formula & symmetry & system & method & result \\
\hline
LuIrGa & Pnma & (210) face & RPBE & energy of carbon adsorption with the revised Perdew–Burke–Ernzerhof (RPBE) functional 3.03 eV; energy of oxygen adsorption with the revised Perdew–Burke–Ernzerhof (RPBE) functional -0.74 eV; RPBE adsorption energy difference E$_{ads}$(C) − E$_{ads}$(O) 3.77 eV \\
ScPt$_{2}$Sn & P6$_{3}$/mmc & (10$\bar{1}$2) face & RPBE & energy of carbon adsorption with the revised Perdew–Burke–Ernzerhof (RPBE) functional 2.77 eV; *CH$_{3}$ adsorption energy ΔE from RPBE 0.72 eV; E$_{ads}$(C) − E$_{ads}$(CH$_{3}$) (RPBE) 2.04 eV \\
Nd$_{2}$Rh$_{3}$CuGe$_{4}$ & C222 & (010) face & RPBE & energy of carbon adsorption with the revised Perdew–Burke–Ernzerhof (RPBE) functional 3.09 eV; *CH$_{3}$ adsorption energy ΔE from RPBE 0.67 eV; E$_{ads}$(C) − E$_{ads}$(CH$_{3}$) (RPBE) 2.42 eV \\
LaPt2Ge2 & P21/c & (001) surface & RPBE & energy of carbon adsorption with the revised Perdew–Burke–Ernzerhof (RPBE) functional 2.91 eV; *CH$_{3}$ adsorption energy ΔE from RPBE 0.91 eV; E$_{ads}$(C) − E$_{ads}$(CH$_{3}$) (RPBE) 2.00 eV \\